Within HSE06 hybrid DFT, a (010)-oriented film of YAlO<sub>3</sub> (yttrium orthoaluminate) (slab thickness of about 11 Å, indexed in the ordered cell, O atoms nearest the surface replaced with Se) is found to have a calculated band-gap energy of 1.76 eV.
The (100) surface plane of Al<sub>4</sub>Cr<sub>3</sub> in I4/mmm, no. 139 (film thickness 6.0 Å) was studied in MVS (remark: doubtful: the cells may be in different spin or electronic states, so their differences needn't come from the stated change), where its near-Fermi-level density of states (DOS, window half-width ≈ 0.2 eV) equals 0.612 states/eV per atom and its spin polarisation near the Fermi level equals 1.83 %.
Rb<sub>2</sub>SSe<sub>3</sub>SrZn<sub>2</sub> in Cm, no. 8 was studied in DFT-LDA, where its reciprocal of the direction-averaged inverse hole effective mass equals 0.758 m₀.
Substitutional B on the Pt site (B<sub>Pt</sub>) (site 1 of 3) in PtS (platinum(II) sulfide) in P4<sub>2</sub>/m, no. 84 (1 of 16 replaced) was studied in HSE06 hybrid DFT (remark: doubtful: it includes the strain energy of another functional's geometry), where its ΔE<sub>sub</sub> equals 3.41 eV.
Within SOGGA, Cu<sub>2</sub>Si<sub>2</sub>Sr in I4/mmm, no. 139 (remark: doubtful: it includes the strain energy of another functional's geometry) is found to have an E<sub>form</sub> of -0.41 eV per atom.
The (11-20) surface plane of CoFe<sub>2</sub>Ni in R3m, no. 160 (film thickness 3.7 Å) was studied in PBEsol+DMFT, where its maximum dynamically screened moment of a d shell in the paramagnetic state equals 2.699 μB and its highest instantaneous on-site magnetic moment of the d electrons equals 2.869 μB.
Within AM05, substitutional Sc on the Hf site (Sc<sub>Hf</sub>) in Ag<sub>3</sub>HfS<sub>4</sub> in P-43m, no. 215 (1 of 4 replaced) is found to have a near-Fermi-level density of states (DOS, window half-width ≈ 0.4 eV) of 0.747 states/eV per atom.
Sb substituting for Sn in Au4Sn3 in I-43d (1 in 12) was studied in r2SCAN meta-GGA, where its ΔE<sub>sub</sub> equals 0.35 eV.
Within BEEF-vdW, neutral He at an interstitial site (He<sub>i</sub>) in AgCuLaZn<sub>3</sub> in P-6m2, no. 187 (36-atom supercell) is found to have a near-Fermi-level density of states (DOS, window half-width ≈ 0.4 eV) of 0.462 states/eV per atom.
Within DFT (PBEsol), CdMg<sub>2</sub>O<sub>4</sub>Zn in P3m1, no. 156 is found to have a mean atomic volume of 12.9 A^3/atom.
A (110)-oriented film of HfMn<sub>3</sub>Ta<sub>2</sub> (approx. thickness 9 Å, Fe instead of the outermost Mn) was studied in HSE06 hybrid DFT, where its near-Fermi-level density of states (DOS, window half-width ≈ 0.2 eV) equals 0.267 states/eV per atom, its spin polarisation near the Fermi level equals -32.61 % and its largest local spin magnetic moment μ<sub>spin</sub> equals 2.557 μB.
Within DFT-LDA, NiPdZn<sub>5</sub> in P4/mmm, no. 123 is found to have a near-Fermi-level density of states (DOS, window half-width ≈ 0.4 eV) of 0.354 states/eV per atom.
K2SBrCl5 in I4mm was studied in MS0, where its average electron effective mass equals 0.52 m₀.
Within PBEsol+SOC, AlAu<sub>4</sub>Ti<sub>3</sub> in I4/mmm, no. 139 is found to have a near-Fermi-level density of states (DOS, window half-width ≈ 0.2 eV) of 0.781 states/eV per atom, a largest local spin magnetic moment μ<sub>spin</sub> of 0.630 μB and a maximum absolute local orbital moment of 0.024 μB.
Within MACE-MPA-0 (machine-learned potential), ordered Hf<sub>0.2</sub>Ti<sub>0.8</sub>C in I4/m, no. 87 (remark: without LO-TO splitting) is found to have a maximum zone-center phonon frequency (no LO-TO splitting) of 666 cm-1.
Within HSE06 hybrid DFT, the (010) surface of MgLa2Co2 in Immm (5.7 Å film) (remark: doubtful: it includes the strain energy of another functional's geometry) is found to have a γ<sub>surf</sub> of 0.80 J/m2.
Within SevenNet-0 (machine-learned potential), As<sub>2</sub>CrMo in Pmc2<sub>1</sub>, no. 26 is found to have a mean atomic volume of 15.9 A^3/atom.
Within HISS, the (11-20) surface plane of BiCl<sub>6</sub>CoRb in P312, no. 149 (film thickness 6.7 Å) (remark: doubtful: it includes the strain energy of another functional's geometry) is found to have a γ<sub>surf</sub> of 0.06 J/m2.
The (110) surface plane of YZnZr<sub>2</sub> in P4mm, no. 99 (film thickness 9.3 Å) was studied in BEEF-vdW, where its near-Fermi-level density of states (DOS, window half-width ≈ 0.2 eV) equals 1.415 states/eV per atom.
Fe3Co2Pt in P-3m1 was studied in SevenNet-l3i5 (machine-learned potential), where its arithmetic mean of the Voigt and Reuss shear moduli equals 41.27 GPa, its E<sub>VRH</sub> equals 116.8 GPa, its C11 equals 388.4 GPa, its C12 equals 180.8 GPa, its C13 equals 145.9 GPa and its C33 equals 361.6 GPa.
Substitutional Hf on the Pd site (Hf<sub>Pd</sub>) in In<sub>3</sub>Pd<sub>2</sub> in P-3m1, no. 164 (1 of 12 replaced) was studied in WC, where its near-Fermi-level density of states (DOS, window half-width ≈ 0.4 eV) equals 0.365 states/eV per atom.
Within SG4, substitutional Se on the Sb site (Se<sub>Sb</sub>) (site 2 of 2) in ordered ScAs<sub>0.25</sub>Sb<sub>0.75</sub> in Cmmm, no. 65 (1 of 12 replaced) is found to have a near-Fermi-level density of states (DOS, window half-width ≈ 0.4 eV) of 0.238 states/eV per atom.
Within BEEF-vdW, a neutral In interstitial (In<sub>i</sub>) in Au<sub>3</sub>In<sub>4</sub>Sb<sub>2</sub> in P3m1, no. 156 (pure-element reservoirs, 36-atom supercell) (remark: doubtful: it includes the strain energy of another functional's geometry) is found to have a formation enthalpy of 1.86 eV.
Br<sub>4</sub>Cs<sub>2</sub>Yb in I4/mmm, no. 139 was studied in r2SCAN meta-GGA, where its reciprocal of the direction-averaged inverse hole effective mass equals 2.420 m₀, its arithmetic mean of the Voigt and Reuss shear moduli equals 8.08 GPa, its E<sub>VRH</sub> equals 21.03 GPa, its C11 equals 41.92 GPa, its C12 equals 5.74 GPa and its C13 equals 7.63 GPa.